Calculated properties

melt-quenched amorphous 58.7In$_2$O$_3$·31.7WO$_3$·9.5SnO$_2$
functional: r2SCAN with HSE06's shift
remark: a learned potential made the glass
calculated Tauc gap: 3.16 eV
index of refraction at 633 nm: 2.101